Simulation summary

We ran HSE on Mo on Si's site in 3C-SiC in F-43m (3C polytype, charge +1, spin 1/2, about D2d symmetry, nucleus: C with 4 Si at 1.87 to 1.89 Å, 4.77 Å from the atom with the most spin, mean of 8 alike) and found that its ¹³C hyperfine A-tensor eigenvalue closest to zero is 2.30 MHz, its ¹³C hyperfine tensor eigenvalue with the second-largest absolute value is 2.34 MHz, its ¹³C hyperfine tensor eigenvalue with the largest absolute value is 3.45 MHz and its core spin-polarisation contribution to the ¹³C Fermi contact term is -0.17 MHz. We ran HSE on a substitutional W atom (W_C) in cubic diamond (carbon) (charge 0, spin 1, about Td symmetry, nucleus: C with 4 C at 1.50 to 1.56 Å, 2.59 Å from the atom with the most spin, mean of 12 alike) and found that its ¹³C hyperfine A-tensor eigenvalue closest to zero is 22.7 MHz, its ¹³C hyperfine tensor eigenvalue with the second-largest absolute value is 22.9 MHz, its ¹³C hyperfine tensor eigenvalue with the largest absolute value is 27.8 MHz and its core spin-polarisation contribution to the ¹³C Fermi contact term is -0.84 MHz.